DFT results

[PBEsol] AgScBaSe3 in P21/m: hole conductivity effective mass (directional harmonic mean) = 0.404 m0